Si(111), with one CH3 on each top Si atom, recoil ejection of Si from the surface, kick along the outward normal to the Si atom, which has 4 Si-Si bonds to the surface and lies 3.09 Å below the highest atom, 1.15 nm² cell at 0 K by r2SCAN molecular dynamics (remark: this method missed its lab check on differences between elements' cohesive energies; it passes close to another atom) => recoil energy threshold 16.1 eV, E<sub>th</sub>(recoil)/E<sub>removal</sub>(frozen atoms) 1.74